Calculated properties

monoclinic HfO₂, substitutional strontium on the hafnium site (SrHf), charge -1, spin 1/2, about C1 symmetry, nucleus: Hf with 7 O at 2.03 to 2.28 Å, 3.89 Å from the atom with the most spin; DFT-HSE06 (remark: this charge is never the stable one; the isotropic part lacks core polarization); isotropic component of the ¹⁷⁷Hf hyperfine tensor: 7.24 MHz; ¹⁷⁷Hf dipolar HFC A_dip (A∥ = A_iso + 2A_dip): 3.28 MHz